Ni2P2O7 [C2/m], (010) surface, ending in Ni over 2 O; r2SCAN+U; out-of-plane displacement of outer nickel atoms (positive away from the slab centre) -0.26 angstrom
α-IrSn4, (10-10) surface, top layer half a layer of Sn, then Sn; r²SCAN; out-of-plane displacement of outer tin atoms (positive away from the slab centre) -0.10 angstrom
CdBe4Te5 [#119], (001) surface, top layer half a layer of Cd, then Te; r2SCAN+rVV10; out-of-plane displacement of outer cadmium atoms (positive away from the slab centre) -1.03 angstrom
CuAs2 [#14], (10-1) surface, top layer Cu, then As; r²SCAN; out-of-plane displacement of outer copper atoms (positive away from the slab centre) -1.30 angstrom
ZrSeS2 [#11], (102) surface, top layer half a layer of S, then Se, half a layer of S and Zr; r2SCAN+rVV10; out-of-plane displacement of outer sulfur atoms (positive away from the slab centre) 0.02 angstrom
Ti9Se2 [#55], (100) surface, top layer half a layer of Ti, then half a layer of Ti, half a layer of Ti, half a layer of Ti and Se; r²SCAN; out-of-plane displacement of outer titanium atoms (positive away from the slab centre) -0.07 angstrom
barium metasilicate [#15], (10-1) surface, top layer O, then Ba; r²SCAN; out-of-plane displacement of outer oxygen atoms (positive away from the slab centre) -0.12 angstrom
SmPdAl [Pnma], (100) surface, ending in Sm over Al; r²SCAN; out-of-plane displacement of outer samarium atoms (positive away from the slab centre) -0.15 angstrom
K2Ni3S4 [Fddd], (001) surface, ending in K over 2 S; r²SCAN; out-of-plane displacement of outer potassium atoms (positive away from the slab centre) -0.05 angstrom
YbPdPb [#189], (10-10) surface, top layer half a layer of YbPdPb, then Pb; r²SCAN; out-of-plane displacement of outer palladium atoms (positive away from the slab centre) -0.30 angstrom; out-of-plane displacement of outer lead atoms (positive away from the slab centre) 0.15 angstrom; out-of-plane displacement of outer ytterbium atoms (positive away from the slab centre) -0.36 angstrom
α-bismuth tantalate, (010) surface, top layer half a layer of Bi, then O; r²SCAN; out-of-plane displacement of outer bismuth atoms (positive away from the slab centre) -0.68 angstrom
Zn3Mn3O8 [C2/m], (001) surface, ending in half a plane of Mn over Zn; r²SCAN; out-of-plane displacement of outer manganese atoms (positive away from the slab centre) 0.01 angstrom
NpSi [#63], (001) surface, top layer Si, then 2 Np; r²SCAN; out-of-plane displacement of outer silicon atoms (positive away from the slab centre) -0.10 angstrom
Ba2MnTaO6 [#139], (001) surface, top layer half a layer of Ba, then O; r2SCAN+U; out-of-plane displacement of outer barium atoms (positive away from the slab centre) -0.35 angstrom
YPd2Bi [Fm-3m], (110) surface, ending in YPd2Bi over YPd2Bi; r²SCAN; out-of-plane displacement of outer yttrium atoms (positive away from the slab centre) 0.00 angstrom; out-of-plane displacement of outer palladium atoms (positive away from the slab centre) -0.22 angstrom; out-of-plane displacement of outer bismuth atoms (positive away from the slab centre) 0.13 angstrom
Li2CdSiO4 [Pmn21], (120) surface, ending in Li over CdO, O and LiO2; r²SCAN; out-of-plane displacement of outer lithium atoms (positive away from the slab centre) -0.11 angstrom